Simulation summary

InGaZnO4 in a low-density amorphous state at 5.53 g/cm³, O atom (bonded to 4 In; 3.02 Å from the defect) at an O vacancy holding two H (charge +2; as one H on metal and a hydroxyl; the missing O was bonded to 2 In, 1 Ga and 1 Zn; nearest metals Ga at 1.7 Å, Zn at 2.0 Å, In at 2.6 Å, In at 2.9 Å and Ga at 3.1 Å) | LAK on r2SCAN geometries (remark: such values missed their lab check; a learned potential made the glass) | ¹⁷O quadrupolar coupling constant C_Q 2.75 MHz